Compound, System, Method, Remark, "d33,f piezo coefficient of a clamped thin film (c-axis direction) [pm/V]"
wurtzite BeO alloyed with Mg at 41.7% of the cation sites, "stress-free, one quasi-random Be28Mg20O48 cell, single domain", LDA, not checked against measurements, 9.37